DFT results

Rb2LiInP2 (Ibam)
functional: r²SCAN+rVV10
mean Bader basin volume (Rb): 29.1 Å³
mean Bader basin volume (Li): 4.0 Å³
mean Bader basin volume (In): 19.9 Å³
mean Bader basin volume (P): 38.8 Å³

C2H10N2S4W (P212121)
functional: r²SCAN+rVV10
mean Bader basin volume (N): 12.4 Å³
mean Bader basin volume (H): 4.1 Å³
mean Bader basin volume (W): 15.2 Å³
mean Bader basin volume (C): 7.9 Å³
mean Bader basin volume (S): 34.0 Å³

LiRh3Cd4 (I4/mmm)
functional: DFT-r2SCAN
mean Bader basin volume (Li): 3.5 Å³
mean Bader basin volume (Rh): 18.8 Å³
mean Bader basin volume (Cd): 17.7 Å³

Ba6BiSb2At3 (C2/m)
functional: r²SCAN+rVV10
mean Bader basin volume (Ba): 31.8 Å³
mean Bader basin volume (Bi): 62.4 Å³
mean Bader basin volume (Sb): 60.6 Å³
mean Bader basin volume (At): 62.7 Å³

Er3Ni13B2 (P6/mmm)
functional: DFT-r2SCAN
mean Bader basin volume (Er): 14.3 Å³
mean Bader basin volume (Ni): 12.6 Å³
mean Bader basin volume (B): 7.6 Å³

BiRhTe (Pmn21)
functional: DFT-r2SCAN
mean Bader basin volume (Bi): 26.3 Å³
mean Bader basin volume (Rh): 19.3 Å³
mean Bader basin volume (Te): 28.0 Å³

Y2NS (P63/mmc)
functional: DFT-r2SCAN
mean Bader basin volume (Y): 14.3 Å³
mean Bader basin volume (N): 17.2 Å³
mean Bader basin volume (S): 25.5 Å³

Mn3(SeO3)4 (P-1)
functional: r²SCAN+U+rVV10
mean Bader basin volume (Mn): 8.9 Å³
mean Bader basin volume (Se): 15.7 Å³
mean Bader basin volume (O): 14.4 Å³

K2As (R-3m)
functional: r²SCAN+rVV10
mean Bader basin volume (K): 24.0 Å³
mean Bader basin volume (As): 50.4 Å³

C26H24Br2CuN4O8 (P-1)
functional: r²SCAN+rVV10
mean Bader basin volume (N): 14.9 Å³
mean Bader basin volume (H): 4.7 Å³
mean Bader basin volume (Cu): 9.4 Å³
mean Bader basin volume (C): 9.8 Å³
mean Bader basin volume (O): 16.8 Å³
mean Bader basin volume (Br): 38.9 Å³

IrCu3 (R-3m)
functional: DFT-r2SCAN
mean Bader basin volume (Ir): 15.4 Å³
mean Bader basin volume (Cu): 11.4 Å³

MoO2Te (P-1)
functional: r²SCAN+U
mean Bader basin volume (Mo): 13.0 Å³
mean Bader basin volume (O): 11.9 Å³
mean Bader basin volume (Te): 24.7 Å³

Cr2RhC (R3m)
functional: DFT-r2SCAN
mean Bader basin volume (Cr): 9.0 Å³
mean Bader basin volume (Rh): 16.7 Å³
mean Bader basin volume (C): 9.2 Å³

RuPdSb6 (C2/m)
functional: r²SCAN+rVV10
mean Bader basin volume (Ru): 19.5 Å³
mean Bader basin volume (Pd): 20.2 Å³
mean Bader basin volume (Sb): 27.0 Å³

Sc4GaAlO (Cmcm)
functional: DFT-r2SCAN
mean Bader basin volume (Sc): 12.6 Å³
mean Bader basin volume (Ga): 34.7 Å³
mean Bader basin volume (Al): 35.7 Å³
mean Bader basin volume (O): 11.8 Å³

SrCa2Mg3 (P4/mmm)
functional: DFT-r2SCAN
mean Bader basin volume (Sr): 25.3 Å³
mean Bader basin volume (Ca): 18.6 Å³
mean Bader basin volume (Mg): 45.6 Å³

ZrTi2 (Cmcm)
functional: DFT-r2SCAN
mean Bader basin volume (Zr): 22.2 Å³
mean Bader basin volume (Ti): 17.9 Å³

Sr2Au12Zn5 (R-3m)
functional: DFT-r2SCAN
mean Bader basin volume (Sr): 18.5 Å³
mean Bader basin volume (Au): 21.5 Å³
mean Bader basin volume (Zn): 12.8 Å³

La3NiAl5 (P-62m)
functional: DFT-r2SCAN
mean Bader basin volume (La): 23.7 Å³
mean Bader basin volume (Ni): 21.6 Å³
mean Bader basin volume (Al): 22.7 Å³

FrCdAuS2 (Cmme)
functional: r²SCAN+rVV10
mean Bader basin volume (Fr): 40.2 Å³
mean Bader basin volume (Cd): 18.4 Å³
mean Bader basin volume (Au): 26.3 Å³
mean Bader basin volume (S): 28.3 Å³

ZrPd12Cu6 (R-3)
functional: DFT-r2SCAN
mean Bader basin volume (Zr): 11.9 Å³
mean Bader basin volume (Pd): 15.8 Å³
mean Bader basin volume (Cu): 11.6 Å³

In5Ga4Sn2 (C2/m)
functional: DFT-r2SCAN
mean Bader basin volume (In): 26.3 Å³
mean Bader basin volume (Ga): 20.3 Å³
mean Bader basin volume (Sn): 29.9 Å³

ordered CaTe0.5Se0.5 (R-3m)
functional: r²SCAN+rVV10
mean Bader basin volume (Ca): 14.3 Å³
mean Bader basin volume (Te): 46.6 Å³
mean Bader basin volume (Se): 39.9 Å³

NbNi6Cu (P-6m2)
functional: DFT-r2SCAN
mean Bader basin volume (Nb): 12.2 Å³
mean Bader basin volume (Ni): 11.4 Å³
mean Bader basin volume (Cu): 10.7 Å³